formula  symmetry  functional  remark  volume [Å³/atom]
RbNaPb2F6  P4/mmm  SevenNet-l3i5 (machine-learned potential)  doubtful: it relaxed to a cell whose proportions differ from the given one's by over 8%  22.3